Formula; Case; Method; Remark; Result
amorphous InGaZnO4 (cooled at 3 K/ps); O atom (bonded to 1 In, 1 Ga and 1 Zn at 1.83 to 2.08 Å), defect-free, quenched sample 2; r²SCAN; "such values missed their lab check; a learned potential made the glass"; "¹⁷O quadrupole coupling C_Q (eQV_zz/h) 4.56 MHz; electric-field-gradient (EFG) asymmetry η 0.28"
non-crystalline In–Ga–Zn oxide with [In]:[Ga]:[Zn] = 2:2:1; O atom (bonded to 1 In and 3 Ga at 1.85 to 2.36 Å), no defects, quench #5; r2SCAN with semicore states; "such values missed their lab check; a learned potential made the glass"; ¹⁷O quadrupole coupling C_Q (eQV_zz/h) 2.94 MHz